Simulation summary

trigonal Mo$_3$TiC$_2$Ge$_2$ (P3m1) by r2SCAN meta-GGA → density 7.907 g/cm³, mean distance to the nearest neighbour 2.263 Å, lattice constant a 3.144 Å, lattice constant c 12.39 Å, mean distance from the Mo site to its 3 nearest neighbours 2.129 Å
chalcopyrite CuGaTe2 (I-42d), +1.5% uniaxial strain along [001], other dimensions held by GLLB-SC → computed band gap 0.9 eV [experiment: unstrained CuGaTe2 (chalcopyrite, I-42d): band gap = 1.24 eV]
Ti3MoWAl (I4/mmm) by r2SCAN meta-GGA → formation energy -0.2 eV per atom
NaAg4Br5 (I4/mmm), -0.8% biaxial strain in the (001) plane by HSE06 hybrid DFT → computed smallest direct gap 3.574 eV, energy relative to the unstrained cell 0.503 meV/atom, mean in-plane stress, positive in tension -0.412 GPa